DFT results

[DFT (PBE)] Fe2LuSi2 in I4/mmm: calculated band gap = 0.00 eV
[DFT (PBE)] Sc2AlN3 in P-3m1: bulk modulus B0 = 211 GPa
[DFT (PBEsol)] TaNb5As2P4 in Imm2: density of electronic states g(E) within roughly 0.4 eV on either side of the Fermi level = 0.264 states/eV per atom
[DFT (PBEsol)] AlLuO3 in P3m1: total (electronic + ionic) dielectric constant = 12.0; vs measured: AlLuO3 (orthorhombic, Pnma): static permittivity = 12 (film, accumulation capacitance)